Calculated properties

fourth intermediate in the aqueous cleavage of the Hf-O bond of Hf(OH)3-OZr(OH)3 (a cluster model of doped or mixed HfO2) by H3PO4, 3 further explicit waters, etchant at 1 mol/L, a path on which the metal first binds the new group; at this point: with the bond whole and a new group other than water on the metal
functional: ωB97M-V/SMD//B3LYP-D4
Wiberg bond order (WBO) of the hafnium–oxygen bond to the leaving group: 0.24
IAO charge on the central Hf atom: 1.71 e
IAO charge q(O) of the leaving atom: -0.68 e

third intermediate in the aqueous cleavage of the Hf-O bond of Hf(OH)3-OHf(OH)3 (a cluster model of HfO2) by HF2⁻, no further explicit waters, etchant at 1 mol/L, a path on which the metal first binds the new group; at this point: with the bond whole and a new group other than water on the metal
functional: ωB97M-V/SMD//B3LYP-D4
remark: a structure keeps a stray imaginary mode
Wiberg bond order (WBO) of the hafnium–oxygen bond to the leaving group: 0.48
IAO charge on the central Hf atom: 1.86 e
IAO charge q(O) of the leaving atom: -0.82 e

the intermediate in the aqueous cleavage of the Hf-O bond of Hf(OH)3-OHf(OH)3 (a cluster model of HfO2) by HF with H3O⁺, 3 further explicit waters, etchant at 1 mol/L, its parts already together, a path on which the metal first binds the new group; at this point: with the bond whole and a new group other than water on the metal
functional: ωB97M-V/SMD//B3LYP-D4
Wiberg bond order (WBO) of the hafnium–oxygen bond to the leaving group: 0.45
IAO charge on the central Hf atom: 1.77 e
IAO charge q(O) of the leaving atom: -0.81 e
Hf-F Wiberg bond order (new bond): 0.68

intermediate species in Hf–O bond rupture via HF attack on Hf(OH)3-OHf(OH)3 (a molecular model of HfO2) in aqueous medium, 3 further explicit waters, etchant at 1 mol/L, a path on which the metal first binds the new group; at this point: with the bond whole and a new group other than water on the metal
functional: ωB97M-V/SMD//B3LYP-D4
Wiberg bond order (WBO) of the hafnium–oxygen bond to the leaving group: 0.44
IAO charge on the central Hf atom: 1.73 e
IAO charge q(O) of the leaving atom: -0.82 e
Hf-F Wiberg bond order (new bond): 0.61

the second intermediate in the aqueous cleavage of the Hf-O bond of Hf(OH)3-OHf(OH)3 (a cluster model of HfO2) by F⁻, 1 further explicit water, etchant at 1 mol/L, a path on which the metal first binds the new group; at this point: with the bond whole and a new group other than water on the metal
functional: ωB97M-V/SMD//B3LYP-D4
Wiberg bond order (WBO) of the hafnium–oxygen bond to the leaving group: 0.49
IAO charge on the central Hf atom: 1.83 e
IAO charge q(O) of the leaving atom: -0.82 e
Hf-F Wiberg bond order (new bond): 0.66

second TS in the aqueous Hf-O bond-breaking reaction between HF and the Hf(OH)3-OHf(OH)3 cluster model of HfO2, 3 further explicit waters, etchant at 1 mol/L, a path on which the metal first binds the new group; at this point: Hf-O breaks and H transfer
functional: ωB97M-V/SMD//B3LYP-D4
Wiberg bond order (WBO) of the hafnium–oxygen bond to the leaving group: 0.07
IAO charge on the central Hf atom: 1.81 e
IAO charge q(O) of the leaving atom: -0.85 e

third transition state in the aqueous cleavage of the Hf-O bond of Hf(OH)3-OZr(OH)3 (a cluster model of doped or mixed HfO2) by F⁻, 3 further explicit waters, etchant at 1 mol/L, a path on which the metal first binds the new group; at this point: Hf-O breaks
functional: ωB97M-V/SMD//B3LYP-D4
Wiberg bond order (WBO) of the hafnium–oxygen bond to the leaving group: 0.07
IAO charge on the central Hf atom: 1.80 e
IAO charge q(O) of the leaving atom: -0.88 e

the intermediate in the aqueous cleavage of the Hf-O bond of Hf(OH)3-OHf(OH)3 (a cluster model of HfO2) by HF2⁻ with NH4⁺, 3 further explicit waters, etchant at 1 mol/L, its parts already together, a path on which the metal first binds the new group; at this point: with the bond whole and a new group other than water on the metal
functional: ωB97M-V/SMD//B3LYP-D4
Wiberg bond order (WBO) of the hafnium–oxygen bond to the leaving group: 0.45
IAO charge on the central Hf atom: 1.75 e
IAO charge q(O) of the leaving atom: -0.82 e
Hf-F Wiberg bond order (new bond): 0.61

second intermediate in the aqueous cleavage of the Hf-O bond of Hf(OH)3-OHf(OH)3 (a cluster model of HfO2) by NH2OH (by its O), 3 further explicit waters, etchant at 1 mol/L, a path on which the metal first binds the new group; at this point: with the bond whole and a new group other than water on the metal
functional: ωB97M-V/SMD//B3LYP-D4
Wiberg bond order (WBO) of the hafnium–oxygen bond to the leaving group: 0.46
IAO charge on the central Hf atom: 1.71 e
IAO charge q(O) of the leaving atom: -0.82 e

the first transition state in the aqueous cleavage of the Hf-O bond of Hf(OH)3-OSi(OH)3 (a cluster model of a silicate of Hf) by HCl, 3 further explicit waters, etchant at 1 mol/L, its parts already together, a path on which the metal first binds the new group; at this point: Hf-Cl forms
functional: ωB97M-V/SMD//B3LYP-D4
Wiberg bond order (WBO) of the hafnium–oxygen bond to the leaving group: 0.74
IAO charge on the central Hf atom: 1.79 e
IAO charge q(O) of the leaving atom: -0.96 e
Hf-Cl Wiberg bond order (forming bond): 0.13

first transition state in the aqueous cleavage of the Hf-O bond of Hf(OH)3-OTi(OH)3 (a cluster model of doped or mixed HfO2) by HF with H3O⁺, 3 further explicit waters, etchant at 1 mol/L, its parts already together, a path on which the metal first binds the new group; at this point: Hf-F forms
functional: ωB97M-V/SMD//B3LYP-D4
Wiberg bond order (WBO) of the hafnium–oxygen bond to the leaving group: 0.77
IAO charge on the central Hf atom: 1.77 e
IAO charge q(O) of the leaving atom: -0.72 e
Hf-F Wiberg bond order (forming bond): 0.10

TS3 (aqueous Hf–O cleavage by HF2⁻, Hf(OH)3-OHf(OH)3 cluster model of HfO2), 1 further explicit water, etchant at 1 mol/L, a path on which the metal first binds the new group; at this point: H transfer
functional: ωB97M-V/SMD//B3LYP-D4
Wiberg bond order (WBO) of the hafnium–oxygen bond to the leaving group: 0.44
IAO charge on the central Hf atom: 1.78 e
IAO charge q(O) of the leaving atom: -0.88 e

the third transition state in the aqueous cleavage of the Hf-O bond of Hf(OH)3-OSi(OH)3 (a cluster model of a silicate of Hf) by HF, 3 further explicit waters, etchant at 1 mol/L, a path on which the metal first binds the new group; at this point: Hf-O breaks
functional: ωB97M-V/SMD//B3LYP-D4
Wiberg bond order (WBO) of the hafnium–oxygen bond to the leaving group: 0.05
IAO charge on the central Hf atom: 1.86 e
IAO charge q(O) of the leaving atom: -0.92 e

the second intermediate in the aqueous cleavage of the Hf-O bond of Hf(OH)3-OZr(OH)3 (a cluster model of doped or mixed HfO2) by H2O2 (keeping its O-O bond), 3 further explicit waters, etchant at 1 mol/L, a path on which the metal first binds the new group; at this point: with the bond whole and a new group other than water on the metal
functional: ωB97M-V/SMD//B3LYP-D4
Wiberg bond order (WBO) of the hafnium–oxygen bond to the leaving group: 0.45
IAO charge on the central Hf atom: 1.71 e
IAO charge q(O) of the leaving atom: -0.83 e

transition state in the aqueous cleavage of the Hf-O bond of Hf(OH)3-OTi(OH)3 (a cluster model of doped or mixed HfO2) by acid hydrolysis with H3O⁺, 3 further explicit waters, etchant at 1 mol/L, hydrolysis; at this point: Hf-O breaks
functional: ωB97M-V/SMD//B3LYP-D4
Wiberg bond order (WBO) of the hafnium–oxygen bond to the leaving group: 0.06
IAO charge on the central Hf atom: 1.84 e
IAO charge q(O) of the leaving atom: -0.76 e

first intermediate in the aqueous cleavage of the Hf-O bond of Hf(OH)3-OSi(OH)3 (a cluster model of a silicate of Hf) by HF, 3 further explicit waters, etchant at 1 mol/L, a path on which the metal first binds the new group; at this point: with the bond whole and a new group other than water on the metal
functional: ωB97M-V/SMD//B3LYP-D4
Wiberg bond order (WBO) of the hafnium–oxygen bond to the leaving group: 0.70
IAO charge on the central Hf atom: 1.77 e
IAO charge q(O) of the leaving atom: -0.98 e
Hf-F Wiberg bond order (new bond): 0.63

first TS of the aqueous Hf(OH)3-OHf(OH)3 + H2SO4 reaction (Hf-O bond breaking, cluster model of HfO2), 3 further explicit waters, etchant at 1 mol/L, its parts already together, a path on which the metal first binds the new group; at this point: Hf-O forms
functional: ωB97M-V/SMD//B3LYP-D4
Wiberg bond order (WBO) of the hafnium–oxygen bond to the leaving group: 0.52
IAO charge on the central Hf atom: 1.81 e
IAO charge q(O) of the leaving atom: -0.81 e
Hf-O Wiberg bond order (forming bond): 0.07

the first intermediate in the aqueous cleavage of the Hf-O bond of Hf(OH)3-OTi(OH)3 (a cluster model of doped or mixed HfO2) by H2O2 (keeping its O-O bond), 3 further explicit waters, etchant at 1 mol/L, a path on which the metal first binds the new group; at this point: with the bond whole and a new group other than water on the metal
functional: ωB97M-V/SMD//B3LYP-D4
Wiberg bond order (WBO) of the hafnium–oxygen bond to the leaving group: 0.58
IAO charge on the central Hf atom: 1.68 e
IAO charge q(O) of the leaving atom: -0.77 e

first transition state in the aqueous cleavage of the Hf-O bond of Hf(OH)3-OAl(OH)2(H2O) (a cluster model of doped or mixed HfO2) by HF2⁻, 3 further explicit waters, etchant at 1 mol/L, a path on which the metal first binds the new group; at this point: Hf-F forms
functional: ωB97M-V/SMD//B3LYP-D4
Wiberg bond order (WBO) of the hafnium–oxygen bond to the leaving group: 0.45
IAO charge on the central Hf atom: 1.77 e
IAO charge q(O) of the leaving atom: -0.88 e
Hf-F Wiberg bond order (forming bond): 0.09

fourth transition state in the aqueous cleavage of the Hf-O bond of Hf(OH)3-OZr(OH)3 (a cluster model of doped or mixed HfO2) by H2O2 (keeping its O-O bond), 3 further explicit waters, etchant at 1 mol/L, a path on which the metal first binds the new group; at this point: 2 H transfers
functional: ωB97M-V/SMD//B3LYP-D4
Wiberg bond order (WBO) of the hafnium–oxygen bond to the leaving group: 0.27
IAO charge on the central Hf atom: 1.67 e
IAO charge q(O) of the leaving atom: -0.76 e

the third intermediate in the aqueous cleavage of the Hf-O bond of Hf(OH)3-OSi(OH)3 (a cluster model of a silicate of Hf) by HF2⁻, 3 further explicit waters, etchant at 1 mol/L, a path on which the metal first binds the new group; at this point: with the bond whole and a new group other than water on the metal
functional: ωB97M-V/SMD//B3LYP-D4
Wiberg bond order (WBO) of the hafnium–oxygen bond to the leaving group: 0.28
IAO charge on the central Hf atom: 1.78 e
IAO charge q(O) of the leaving atom: -0.87 e

transition state in the aqueous cleavage of the Hf-O bond of Hf(OH)3-OSi(OH)3 (a cluster model of a silicate of Hf) by OH⁻, 3 further explicit waters, etchant at 1 mol/L, hydrolysis; at this point: Hf-O breaks
functional: ωB97M-V/SMD//B3LYP-D4
Wiberg bond order (WBO) of the hafnium–oxygen bond to the leaving group: 0.04
IAO charge on the central Hf atom: 1.76 e
IAO charge q(O) of the leaving atom: -0.92 e

the first transition state in the aqueous cleavage of the Hf-O bond of Hf(OH)3-OAl(OH)2(H2O) (a cluster model of doped or mixed HfO2) by HF, 3 further explicit waters, etchant at 1 mol/L, a path on which the metal first binds the new group; at this point: Hf-F forms
functional: ωB97M-V/SMD//B3LYP-D4
Wiberg bond order (WBO) of the hafnium–oxygen bond to the leaving group: 0.45
IAO charge on the central Hf atom: 1.77 e
IAO charge q(O) of the leaving atom: -0.87 e
Hf-F Wiberg bond order (forming bond): 0.11

fourth transition state in the aqueous cleavage of the Hf-O bond of Hf(OH)3-OHf(OH)3 (a cluster model of HfO2) by HF2⁻, no further explicit waters, etchant at 1 mol/L, a path on which the metal first binds the new group; at this point: Hf-O breaks
functional: ωB97M-V/SMD//B3LYP-D4
Wiberg bond order (WBO) of the hafnium–oxygen bond to the leaving group: 0.10
IAO charge on the central Hf atom: 1.81 e
IAO charge q(O) of the leaving atom: -0.86 e

first intermediate in the aqueous cleavage of the Hf-O bond of Hf(OH)3-OHf(OH)3 (a cluster model of HfO2) by NH2OH (by its O), 3 further explicit waters, etchant at 1 mol/L, a path on which the metal first binds the new group; at this point: with the bond whole and a new group other than water on the metal
functional: ωB97M-V/SMD//B3LYP-D4
Wiberg bond order (WBO) of the hafnium–oxygen bond to the leaving group: 0.71
IAO charge on the central Hf atom: 1.66 e
IAO charge q(O) of the leaving atom: -0.88 e

fifth transition state in the aqueous cleavage of the Hf-O bond of Hf(OH)3-OZr(OH)3 (a cluster model of doped or mixed HfO2) by H3PO4, 3 further explicit waters, etchant at 1 mol/L, a path on which the metal first binds the new group; at this point: Hf-O breaks
functional: ωB97M-V/SMD//B3LYP-D4
Wiberg bond order (WBO) of the hafnium–oxygen bond to the leaving group: 0.07
IAO charge on the central Hf atom: 1.80 e
IAO charge q(O) of the leaving atom: -0.71 e

second intermediate in the aqueous cleavage of the Hf-O bond of Hf(OH)3-OTi(OH)3 (a cluster model of doped or mixed HfO2) by HF, 3 further explicit waters, etchant at 1 mol/L, a path on which the metal first binds the new group; at this point: with the bond whole and a new group other than water on the metal
functional: ωB97M-V/SMD//B3LYP-D4
Wiberg bond order (WBO) of the hafnium–oxygen bond to the leaving group: 0.41
IAO charge on the central Hf atom: 1.78 e
IAO charge q(O) of the leaving atom: -0.80 e
Hf-F Wiberg bond order (new bond): 0.68

Hf(OH)3-OHf(OH)3 cluster model of HfO2 at the second transition state of Hf–O cleavage by Cl⁻(aq), 3 further explicit waters, etchant at 1 mol/L, a path on which the metal first binds the new group; at this point: Hf-O breaks
functional: ωB97M-V/SMD//B3LYP-D4
Wiberg bond order (WBO) of the hafnium–oxygen bond to the leaving group: 0.06
IAO charge on the central Hf atom: 1.68 e
IAO charge q(O) of the leaving atom: -0.88 e

intermediate in the aqueous cleavage of the Hf-O bond of HfF3-OSi(OH)3 (a cluster model of a silicate of Hf) by HCl, 3 further explicit waters, etchant at 1 mol/L, its parts already together, a path on which the metal first binds the new group; at this point: with the bond whole and a new group other than water on the metal
functional: ωB97M-V/SMD//B3LYP-D4
Wiberg bond order (WBO) of the hafnium–oxygen bond to the leaving group: 0.35
IAO charge on the central Hf atom: 1.79 e
IAO charge q(O) of the leaving atom: -0.86 e
Hf-Cl Wiberg bond order (new bond): 0.65

the second transition state in the aqueous cleavage of the Hf-O bond of Hf(OH)3-OHf(OH)3 (a cluster model of HfO2) by HF2⁻, 2 further explicit waters, etchant at 1 mol/L, a path on which the metal first binds the new group; at this point: H transfer
functional: ωB97M-V/SMD//B3LYP-D4
Wiberg bond order (WBO) of the hafnium–oxygen bond to the leaving group: 0.52
IAO charge on the central Hf atom: 1.73 e
IAO charge q(O) of the leaving atom: -0.86 e

third transition state in the aqueous cleavage of the Hf-O bond of Hf(OH)3-OAl(OH)2(H2O) (a cluster model of doped or mixed HfO2) by H3PO4, 3 further explicit waters, etchant at 1 mol/L, a path on which the metal first binds the new group; at this point: Hf-O breaks
functional: ωB97M-V/SMD//B3LYP-D4
Wiberg bond order (WBO) of the hafnium–oxygen bond to the leaving group: 0.05
IAO charge on the central Hf atom: 1.88 e
IAO charge q(O) of the leaving atom: -0.92 e

second intermediate in the aqueous cleavage of the Hf-O bond of Hf(OH)3-OTi(OH)3 (a cluster model of doped or mixed HfO2) by H3PO4, 3 further explicit waters, etchant at 1 mol/L, a path on which the metal first binds the new group; at this point: with the bond whole and a new group other than water on the metal
functional: ωB97M-V/SMD//B3LYP-D4
Wiberg bond order (WBO) of the hafnium–oxygen bond to the leaving group: 0.47
IAO charge on the central Hf atom: 1.72 e
IAO charge q(O) of the leaving atom: -0.78 e